{"compound": "MgCrF6", "space_group": "R-3", "method": "r2SCANh", "computed band-gap energy [eV]": 2.1}
{"compound": "AgP2", "space_group": "P2_1/c", "method": "HSE06", "computed band-gap energy [eV]": 1.2}
{"compound": "Ge2Se3", "space_group": "R-3m", "method": "HSE06", "computed band-gap energy [eV]": 0.0, "measured": "Ge2Se3 (amorphous): optical gap 1.8 eV"}
{"compound": "Ag3AlF6", "space_group": "C2/m", "method": "HSE06", "computed band-gap energy [eV]": 3.2}
{"compound": "FeSbS", "space_group": "P2_1/c", "method": "HSE06", "computed band-gap energy [eV]": 1.3}
{"compound": "ScSbTe", "space_group": "P4/nmm", "method": "HSE06", "computed band-gap energy [eV]": 0.0}
{"compound": "BaCdPF", "space_group": "P4/nmm", "method": "HSE06", "computed band-gap energy [eV]": 1.9}
{"compound": "SiTeS", "space_group": "C2/m", "method": "HSE06", "computed band-gap energy [eV]": 1.9}
{"compound": "Ca3Zn2Ge3", "space_group": "Cmcm", "method": "r2SCAN", "computed band-gap energy [eV]": 0.0}
{"compound": "Lu2MgTe4", "space_group": "Fd-3m", "method": "G0W0 with spin-orbit coupling", "computed band-gap energy [eV]": 1.7}
{"compound": "cubic GaN", "method": "GW (G0W0 from HSE06)", "computed band-gap energy [eV]": 3.6, "measured": "band gap 3.3 eV (zincblende, 0 K, direct)"}
{"compound": "antiperovskite MgCo3C", "method": "r2SCAN", "computed band-gap energy [eV]": 0.0}
{"compound": "MgZn2Se3", "space_group": "Cc", "method": "HSE06", "computed band-gap energy [eV]": 2.8}
{"compound": "CsBa2Al2F11", "space_group": "I4/mmm", "method": "HSE06", "computed band-gap energy [eV]": 9.5}
{"compound": "clinoenstatite (MgSiO3)", "method": "HSE06", "computed band-gap energy [eV]": 6.4, "measured": "MgSiO3 (enstatite, Pbca): band gap 8.8 eV (300 K, normal-incidence specular reflectance)"}
{"compound": "KBaBO3", "space_group": "C2/m", "method": "HSE06", "computed band-gap energy [eV]": 5.3}
{"compound": "K3VO4", "space_group": "Fmm2", "system": "spin-restricted", "method": "HSE06", "computed band-gap energy [eV]": 5.6}
{"compound": "AgZn2GaSe4", "space_group": "I-42m", "method": "HSE06", "computed band-gap energy [eV]": 1.8}
{"compound": "ThGeSe", "space_group": "I4/mmm", "method": "r2SCAN", "computed band-gap energy [eV]": 0.0}
{"compound": "calcite-type ScBO3", "space_group": "R-3c", "method": "r2SCAN", "computed band-gap energy [eV]": 4.8}
{"compound": "B1 YN", "method": "HSE06", "computed band-gap energy [eV]": 1.1, "measured": "band gap 1.5 eV"}
{"compound": "SrCa2P2", "space_group": "P-3m1", "method": "HSE06", "computed band-gap energy [eV]": 2.3}
{"compound": "MgAs2O6", "space_group": "P-31m", "method": "HSE06", "computed band-gap energy [eV]": 5.3}
{"compound": "ordered CuAlTe1.5Se0.5", "space_group": "C2", "method": "HSE06", "computed band-gap energy [eV]": 2.0}